DFT results

GeTe (R3m), cleavage on the (0001) plane, polar rhombohedral structure by r2SCAN (remark: this method missed its lab check; may depend on the slab's thickness; leaves out plastic flow and lattice trapping) => Griffith fracture toughness K_Ic (min. over crack front orientations) 0.14 MPa m^0.5, maximum Griffith mode-I fracture toughness over crack-front directions 0.143 MPa m^0.5
Zr (P6_3/mmc, no. 194), (0001) cleavage by r2SCAN (remark: this method missed its lab check; r2SCAN probably overstates the clean faces' magnetism; leaves out plastic flow and lattice trapping) => mode I Griffith fracture toughness 0.64 MPa m^0.5